With RPBE//rev-vdW-DF2, we obtain for the reaction Ru(acac)2(CO)2(g) + 6 AlH3(N(CH3)3)(g) → RuAl6(s) + 2 CH3CCC(CH3)O(g) + 6 N(CH3)3(g) + 2 CO(g) + 8 H2(g) + 2 H2O(g) (acac: acetylacetonate) (remark: this method missed its lab check, putting depositions too far uphill) a ΔE_el for the reaction of 1.29 eV, a free energy of reaction, ΔG_r, at 200 °C and a partial pressure of 1 bar for each gas of -7.85 eV, a free energy of reaction, ΔG_r, at 300 °C and a partial pressure of 1 bar for each gas of -9.63 eV and a free energy of reaction, ΔG_r, at 400 °C and a partial pressure of 1 bar for each gas of -11.42 eV.
Calculations on the reaction TiCpCl3(g) + 2 SiH3CH3(g) → TiSi2(s) + CpH(g) + 2 CH4(g) + 3 HCl(g) with rev-vdW-DF2 (remark: this method missed its lab check, putting depositions too far uphill) yield a ΔE_el for the reaction of 2.29 eV, a free energy of reaction, ΔG_r, at 200 °C and a partial pressure of 1 bar for each gas of 0.70 eV, a free energy of reaction, ΔG_r, at 300 °C and a partial pressure of 1 bar for each gas of 0.36 eV and a free energy of reaction, ΔG_r, at 400 °C and a partial pressure of 1 bar for each gas of 0.03 eV.
Calculations on the reaction Ni(acac)2(g) + 2 SiH4(g) → NiSi2(s) + 2 CH2CCHCCH(g) + 3 H2(g) + 4 H2O(g) (acac: acetylacetonate) with r²SCAN+rVV10//rev-vdW-DF2 (remark: this method missed its lab check, putting depositions too far uphill) yield a ΔE_el for the reaction of 6.83 eV, a free energy of reaction, ΔG_r, at 200 °C and a partial pressure of 1 bar for each gas of 2.01 eV, a free energy of reaction, ΔG_r, at 300 °C and a partial pressure of 1 bar for each gas of 1.08 eV and a free energy of reaction, ΔG_r, at 400 °C and a partial pressure of 1 bar for each gas of 0.15 eV.
With optB88-vdW//rev-vdW-DF2, we obtain for the reaction Ru(acac)3(g) + 23/2 O3(g) → Ru(s) + 15 CO2(g) + 21/2 H2O(g) (acac: acetylacetonate) (remark: this method missed its lab check, putting depositions too far uphill) a ΔE_el for the reaction of -86.30 eV, a free energy of reaction, ΔG_r, at 200 °C and a partial pressure of 1 bar for each gas of -94.69 eV, a free energy of reaction, ΔG_r, at 300 °C and a partial pressure of 1 bar for each gas of -96.50 eV and a free energy of reaction, ΔG_r, at 400 °C and a partial pressure of 1 bar for each gas of -98.27 eV.
With rev-vdW-DF2, we obtain for the reaction 1.362 W(s) + CO(g) → 0.02128 W17O47(s) + WC(s) (remark: not checked against measurements) a ΔE_el for the reaction of -2.87 eV, a free energy of reaction, ΔG_r, at 200 °C and a partial pressure of 1 bar for each gas of -1.94 eV, a free energy of reaction, ΔG_r, at 300 °C and a partial pressure of 1 bar for each gas of -1.75 eV and a free energy of reaction, ΔG_r, at 400 °C and a partial pressure of 1 bar for each gas of -1.57 eV.
With optB88-vdW//rev-vdW-DF2, we obtain for the reaction MoCp2Cl2(g) + H2O2(g) → Mo(s) + 5/3 CpH(g) + 5/3 CO(g) + 1/6 O2(g) + 2 HCl(g) (remark: this method missed its lab check, putting depositions too far uphill) a ΔE_el for the reaction of 1.13 eV, a free energy of reaction, ΔG_r, at 200 °C and a partial pressure of 1 bar for each gas of -1.92 eV, a free energy of reaction, ΔG_r, at 300 °C and a partial pressure of 1 bar for each gas of -2.47 eV and a free energy of reaction, ΔG_r, at 400 °C and a partial pressure of 1 bar for each gas of -3.01 eV.
With optB88-vdW//rev-vdW-DF2, we obtain for the reaction 31 Ni(EtCp)2(g) + 12 SiHCl3(g) + 167 H2(g) → Ni31Si12(s) + 217 C2H4(g) + 36 HCl(g) (remark: this method missed its lab check, putting depositions too far uphill) a ΔE_el for the reaction of 45.37 eV, a free energy of reaction, ΔG_r, at 200 °C and a partial pressure of 1 bar for each gas of 3.75 eV, a free energy of reaction, ΔG_r, at 300 °C and a partial pressure of 1 bar for each gas of -8.06 eV and a free energy of reaction, ΔG_r, at 400 °C and a partial pressure of 1 bar for each gas of -19.13 eV.
Calculations on the reaction Ni(EtCp)2(g) + 5 chd(g) → Ni(s) + 2 EtCpH(g) + 5 C6H6(g) + 4 H2(g) (EtCpH: 1-ethylcyclopentadiene, chd: 1,3-cyclohexadiene) with rev-vdW-DF2 (remark: this method missed its lab check, putting depositions too far uphill) yield a ΔE_el for the reaction of -1.85 eV, a free energy of reaction, ΔG_r, at 200 °C and a partial pressure of 1 bar for each gas of -5.51 eV, a free energy of reaction, ΔG_r, at 300 °C and a partial pressure of 1 bar for each gas of -6.10 eV and a free energy of reaction, ΔG_r, at 400 °C and a partial pressure of 1 bar for each gas of -6.70 eV.
With r²SCAN+rVV10//rev-vdW-DF2, we obtain for the reaction of gaseous Mo(C6H6)2 with 8 SiHCl3(g) to give solid MoSi2, 2 C6H6(g), 6 SiCl4(g) and 4 H2(g) (remark: this method missed its lab check, putting depositions too far uphill) a ΔE_el for the reaction of -2.94 eV, a free energy of reaction, ΔG_r, at 200 °C and a partial pressure of 1 bar for each gas of -4.23 eV, a free energy of reaction, ΔG_r, at 300 °C and a partial pressure of 1 bar for each gas of -4.47 eV and a free energy of reaction, ΔG_r, at 400 °C and a partial pressure of 1 bar for each gas of -4.71 eV.
Calculations on the reaction ZrCl4(g) + Si2Cl6(g) + 5 H2(g) → ZrSi2(s) + 10 HCl(g) with r²SCAN+rVV10//rev-vdW-DF2 (remark: this method missed its lab check, putting depositions too far uphill) yield a ΔE_el for the reaction of 8.32 eV, a free energy of reaction, ΔG_r, at 200 °C and a partial pressure of 1 bar for each gas of 6.23 eV, a free energy of reaction, ΔG_r, at 300 °C and a partial pressure of 1 bar for each gas of 5.80 eV and a free energy of reaction, ΔG_r, at 400 °C and a partial pressure of 1 bar for each gas of 5.37 eV.
Calculations on the MoF5 + NH3 reaction MoF5(g) + 5/3 NH3(g) → MoN(s) + 1/3 N2(g) + 5 HF(g) with optB88-vdW//rev-vdW-DF2 (remark: this method missed its lab check, putting depositions too far uphill) yield a ΔE_el for the reaction of 1.17 eV, a free energy of reaction, ΔG_r, at 200 °C and a partial pressure of 1 bar for each gas of -0.45 eV, a free energy of reaction, ΔG_r, at 300 °C and a partial pressure of 1 bar for each gas of -0.75 eV and a free energy of reaction, ΔG_r, at 400 °C and a partial pressure of 1 bar for each gas of -1.05 eV.
Calculations on the reaction Ni(iPr-amd)2(g) + 5/2 [AlH(CH3)2]2(g) → NiAl3(s) + 2 Al(iPr-amd)(CH3)2(g) + CH3(g) + 5 CH4(g) (iPr-amd: N,N'-diisopropylacetamidinate) with r²SCAN+rVV10//rev-vdW-DF2 (remark: this method missed its lab check, putting depositions too far uphill) yield a ΔE_el for the reaction of -6.25 eV, a free energy of reaction, ΔG_r, at 200 °C and a partial pressure of 1 bar for each gas of -8.46 eV, a free energy of reaction, ΔG_r, at 300 °C and a partial pressure of 1 bar for each gas of -8.95 eV and a free energy of reaction, ΔG_r, at 400 °C and a partial pressure of 1 bar for each gas of -9.43 eV.
Calculations on the reaction Ti(N(CH3)2)2Cl2(g) + 3/2 [AlI3]2(g) + 9/2 H2(g) → TiAl(s) + 2 AlCl(g) + HN(CH3)2(g) + CH3NCH2(g) + 9 HI(g) with optB88-vdW//rev-vdW-DF2 (remark: this method missed its lab check, putting depositions too far uphill) yield a ΔE_el for the reaction of 15.17 eV, a free energy of reaction, ΔG_r, at 200 °C and a partial pressure of 1 bar for each gas of 10.38 eV, a free energy of reaction, ΔG_r, at 300 °C and a partial pressure of 1 bar for each gas of 9.48 eV and a free energy of reaction, ΔG_r, at 400 °C and a partial pressure of 1 bar for each gas of 8.60 eV.
Calculations on the reaction 7 [Al(CH3)2Cl]2(g) + ZrI4(g) → ZrAl3(s) + 4 Al(CH3)2I(g) + 7 Al(CH3)Cl2(g) + 13 CH3(g) with rev-vdW-DF2 (remark: this method missed its lab check, putting depositions too far uphill) yield a ΔE_el for the reaction of 32.37 eV, a free energy of reaction, ΔG_r, at 200 °C and a partial pressure of 1 bar for each gas of 18.87 eV, a free energy of reaction, ΔG_r, at 300 °C and a partial pressure of 1 bar for each gas of 16.41 eV and a free energy of reaction, ΔG_r, at 400 °C and a partial pressure of 1 bar for each gas of 13.97 eV.
Calculations on the reaction Cu(hfac)(cod)(g) + 3 Al(C2H5)3(g) → CuAl2(s) + Al(C2H5)2(hfac)(g) + cod(g) + 7 C2H4(g) + 7/2 H2(g) (cod: 1,5-cyclooctadiene, hfac: hexafluoroacetylacetonate) with RPBE//rev-vdW-DF2 (remark: this method missed its lab check, putting depositions too far uphill) yield a ΔE_el for the reaction of 3.02 eV, a free energy of reaction, ΔG_r, at 200 °C and a partial pressure of 1 bar for each gas of -3.13 eV, a free energy of reaction, ΔG_r, at 300 °C and a partial pressure of 1 bar for each gas of -4.21 eV and a free energy of reaction, ΔG_r, at 400 °C and a partial pressure of 1 bar for each gas of -5.28 eV.
With optB88-vdW//rev-vdW-DF2, we obtain for the reaction Ni(iPr-amd)2(g) + AlI3(g) + 1/2 H2(g) → NiAl(s) + 2 CH3CH(CH3)NC(CH3)NC(CH3)CH3(g) + 3 HI(g) (iPr-amd: N,N'-diisopropylacetamidinate) (remark: this method missed its lab check, putting depositions too far uphill) a ΔE_el for the reaction of 2.52 eV, a free energy of reaction, ΔG_r, at 200 °C and a partial pressure of 1 bar for each gas of 0.10 eV, a free energy of reaction, ΔG_r, at 300 °C and a partial pressure of 1 bar for each gas of -0.32 eV and a free energy of reaction, ΔG_r, at 400 °C and a partial pressure of 1 bar for each gas of -0.74 eV.
Calculations on the reaction ScCp2Cl(g) + 5/2 Si2Cl6(g) → ScSi(s) + 4 SiCl4(g) + 5 C2H2(g) with RPBE//rev-vdW-DF2 (remark: this method missed its lab check, putting depositions too far uphill) yield a ΔE_el for the reaction of 10.95 eV, a free energy of reaction, ΔG_r, at 200 °C and a partial pressure of 1 bar for each gas of 6.42 eV, a free energy of reaction, ΔG_r, at 300 °C and a partial pressure of 1 bar for each gas of 5.59 eV and a free energy of reaction, ΔG_r, at 400 °C and a partial pressure of 1 bar for each gas of 4.77 eV.
Calculations on the reaction 2/3 ScSi(s) + SiH2Cl2(g) → 2/3 ScCl3(s) + 5/3 Si(s) + H2(g) with rev-vdW-DF2 (remark: not checked against measurements) yield a ΔE_el for the reaction of -1.97 eV, a free energy of reaction, ΔG_r, at 200 °C and a partial pressure of 1 bar for each gas of -1.72 eV, a free energy of reaction, ΔG_r, at 300 °C and a partial pressure of 1 bar for each gas of -1.66 eV and a free energy of reaction, ΔG_r, at 400 °C and a partial pressure of 1 bar for each gas of -1.61 eV.
Calculations on the reaction 2 NiCp2(g) + 3 Al(CH3)3(g) → Ni2Al3(s) + 69/14 CpH(g) + 61/14 CH4(g) with RPBE//rev-vdW-DF2 (remark: this method missed its lab check, putting depositions too far uphill) yield a ΔE_el for the reaction of -5.17 eV, a free energy of reaction, ΔG_r, at 200 °C and a partial pressure of 1 bar for each gas of -6.76 eV, a free energy of reaction, ΔG_r, at 300 °C and a partial pressure of 1 bar for each gas of -7.09 eV and a free energy of reaction, ΔG_r, at 400 °C and a partial pressure of 1 bar for each gas of -7.40 eV.
Calculations on the reaction TiCpCl3(g) → 1/4 TiC(s) + 7/2 C(s) + 3/4 TiCl4(g) + 5/4 CH4(g) with optB88-vdW//rev-vdW-DF2 (remark: this method missed its lab check, putting depositions too far uphill) yield a ΔE_el for the reaction of -1.55 eV, a free energy of reaction, ΔG_r, at 200 °C and a partial pressure of 1 bar for each gas of -2.13 eV, a free energy of reaction, ΔG_r, at 300 °C and a partial pressure of 1 bar for each gas of -2.23 eV and a free energy of reaction, ΔG_r, at 400 °C and a partial pressure of 1 bar for each gas of -2.32 eV.
Calculations on the reaction Pt(CH2CHCH2)2(g) + SiH3N(CH3)2(g) → PtSi(s) + 2 CH3CHCH2(g) + CH3NCH2(g) + H2(g) with rev-vdW-DF2 (remark: this method missed its lab check, putting depositions too far uphill) yield a ΔE_el for the reaction of -1.95 eV, a free energy of reaction, ΔG_r, at 200 °C and a partial pressure of 1 bar for each gas of -3.46 eV, a free energy of reaction, ΔG_r, at 300 °C and a partial pressure of 1 bar for each gas of -3.76 eV and a free energy of reaction, ΔG_r, at 400 °C and a partial pressure of 1 bar for each gas of -4.05 eV.
With RPBE//rev-vdW-DF2, we obtain for the reaction HfF4(g) + 4/3 Si3H8(g) → HfSi2(s) + 2 SiF2(g) + 16/3 H2(g) (remark: this method missed its lab check, putting depositions too far uphill) a ΔE_el for the reaction of 2.82 eV, a free energy of reaction, ΔG_r, at 200 °C and a partial pressure of 1 bar for each gas of -0.04 eV, a free energy of reaction, ΔG_r, at 300 °C and a partial pressure of 1 bar for each gas of -0.57 eV and a free energy of reaction, ΔG_r, at 400 °C and a partial pressure of 1 bar for each gas of -1.11 eV.
Calculations on the reaction Cu(dmap)2(g) + 2 Al(CH3)3(g) → Cu(s) + 2 Al(dmap)(CH3)2(g) + 2 CH3(g) (dmap: 1-dimethylamino-2-propoxide) with RPBE//rev-vdW-DF2 (remark: this method missed its lab check, putting depositions too far uphill) yield a ΔE_el for the reaction of -0.95 eV, a free energy of reaction, ΔG_r, at 200 °C and a partial pressure of 1 bar for each gas of -1.48 eV, a free energy of reaction, ΔG_r, at 300 °C and a partial pressure of 1 bar for each gas of -1.57 eV and a free energy of reaction, ΔG_r, at 400 °C and a partial pressure of 1 bar for each gas of -1.66 eV.
With RPBE//rev-vdW-DF2, we obtain for the reaction Cu(hfac)(cod)(g) + Al(CH3CH(CH2)CH3)3(g) → CuAl(s) + cod(g) + 1/3 CH3C(CH2)CH3(g) + 14/3 CH2CCH2(g) + 5/3 CO(g) + 1/3 H2O(g) + 6 HF(g) (cod: 1,5-cyclooctadiene, hfac: hexafluoroacetylacetonate) (remark: this method missed its lab check, putting depositions too far uphill) a ΔE_el for the reaction of 6.69 eV, a free energy of reaction, ΔG_r, at 200 °C and a partial pressure of 1 bar for each gas of -3.37 eV, a free energy of reaction, ΔG_r, at 300 °C and a partial pressure of 1 bar for each gas of -5.26 eV and a free energy of reaction, ΔG_r, at 400 °C and a partial pressure of 1 bar for each gas of -7.14 eV.
With rev-vdW-DF2, we obtain for the reaction 6 Mo2N(s) + (CH3)2NNH2(g) → 2 Mo2C(s) + 8 MoN(s) + 4 H2(g) (remark: not checked against measurements) a ΔE_el for the reaction of -3.08 eV, a free energy of reaction, ΔG_r, at 200 °C and a partial pressure of 1 bar for each gas of -5.10 eV, a free energy of reaction, ΔG_r, at 300 °C and a partial pressure of 1 bar for each gas of -5.33 eV and a free energy of reaction, ΔG_r, at 400 °C and a partial pressure of 1 bar for each gas of -5.57 eV.
Calculations on the reaction WCl5(g) + 5/4 CH3OH(g) → W(s) + 5/4 CO(g) + 5 HCl(g) with RPBE//rev-vdW-DF2 (remark: this method missed its lab check, putting depositions too far uphill) yield a ΔE_el for the reaction of 2.32 eV, a free energy of reaction, ΔG_r, at 200 °C and a partial pressure of 1 bar for each gas of -0.71 eV, a free energy of reaction, ΔG_r, at 300 °C and a partial pressure of 1 bar for each gas of -1.23 eV and a free energy of reaction, ΔG_r, at 400 °C and a partial pressure of 1 bar for each gas of -1.75 eV.
Calculations on the reaction 5 Mo((CH3)3CN)2(N(CH3)2)2(g) + 3 SiHCl3(g) → Mo5Si3(s) + 15/2 CH3C(CH2)CH3(g) + 10 CH3NCH2(g) + 10 HCN(g) + 12 H2(g) + 9 HCl(g) with rev-vdW-DF2 (remark: this method missed its lab check, putting depositions too far uphill) yield a ΔE_el for the reaction of 38.88 eV, a free energy of reaction, ΔG_r, at 200 °C and a partial pressure of 1 bar for each gas of 5.35 eV, a free energy of reaction, ΔG_r, at 300 °C and a partial pressure of 1 bar for each gas of -0.56 eV and a free energy of reaction, ΔG_r, at 400 °C and a partial pressure of 1 bar for each gas of -6.49 eV.
Calculations on the reaction CoCp2(g) + 20/3 O3(g) → Co(s) + 10 CO2(g) + 5 H2(g) with optB88-vdW//rev-vdW-DF2 (remark: this method missed its lab check, putting depositions too far uphill) yield a ΔE_el for the reaction of -50.42 eV, a free energy of reaction, ΔG_r, at 200 °C and a partial pressure of 1 bar for each gas of -55.20 eV, a free energy of reaction, ΔG_r, at 300 °C and a partial pressure of 1 bar for each gas of -56.10 eV and a free energy of reaction, ΔG_r, at 400 °C and a partial pressure of 1 bar for each gas of -56.99 eV.
Calculations on the reaction 7/3 Ru(s) + Ru(hfac)2(CO)2(g) → 9 C(s) + 10/3 RuF3(g) + 3 CO2(g) + 2 HF(g) (hfac: hexafluoroacetylacetonate) with optB88-vdW//rev-vdW-DF2 (remark: this method missed its lab check, putting depositions too far uphill) yield a ΔE_el for the reaction of 5.79 eV, a free energy of reaction, ΔG_r, at 200 °C and a partial pressure of 1 bar for each gas of -0.93 eV, a free energy of reaction, ΔG_r, at 300 °C and a partial pressure of 1 bar for each gas of -2.22 eV and a free energy of reaction, ΔG_r, at 400 °C and a partial pressure of 1 bar for each gas of -3.50 eV.
Calculations on the reaction HfF4(g) + 1/2 H2(g) + NH3(g) → HfN(s) + 4 HF(g) with RPBE//rev-vdW-DF2 (remark: this method missed its lab check, putting depositions too far uphill) yield a ΔE_el for the reaction of 4.33 eV, a free energy of reaction, ΔG_r, at 200 °C and a partial pressure of 1 bar for each gas of 3.50 eV, a free energy of reaction, ΔG_r, at 300 °C and a partial pressure of 1 bar for each gas of 3.33 eV and a free energy of reaction, ΔG_r, at 400 °C and a partial pressure of 1 bar for each gas of 3.16 eV.
Calculations on the reaction Rh(hfac)(CO)2(g) + 1/2 N2H4(g) → Rh(s) + 2 CF3CHO(g) + HCN(g) + 2 CO(g) (hfac: hexafluoroacetylacetonate) with r²SCAN+rVV10//rev-vdW-DF2 (remark: this method missed its lab check, putting depositions too far uphill) yield a ΔE_el for the reaction of 3.63 eV, a free energy of reaction, ΔG_r, at 200 °C and a partial pressure of 1 bar for each gas of 0.49 eV, a free energy of reaction, ΔG_r, at 300 °C and a partial pressure of 1 bar for each gas of -0.10 eV and a free energy of reaction, ΔG_r, at 400 °C and a partial pressure of 1 bar for each gas of -0.67 eV.
With RPBE//rev-vdW-DF2, we obtain for 5 Ti(N(CH3)2)4 + 3 SiCl4 → Ti5Si3 + 20 CH3NCH2 + 4 H2 + 12 HCl (Ti5Si3 solid, all other species gaseous) (remark: this method missed its lab check, putting depositions too far uphill) a ΔE_el for the reaction of 29.94 eV, a free energy of reaction, ΔG_r, at 200 °C and a partial pressure of 1 bar for each gas of 7.29 eV, a free energy of reaction, ΔG_r, at 300 °C and a partial pressure of 1 bar for each gas of 3.26 eV and a free energy of reaction, ΔG_r, at 400 °C and a partial pressure of 1 bar for each gas of -0.78 eV.